Computed values

| Crystal | Symmetry | System | Theory | Computed bandgap [eV] |
|---|---|---|---|---|
| tetragonal WCu6Sn | P4/mmm | in the WRh6Sn lattice | HSE06 | 0.00 |
| CaAl2O4 | P21/m | -0.8% biaxial strain in the (001) plane | DSH | 8.76 |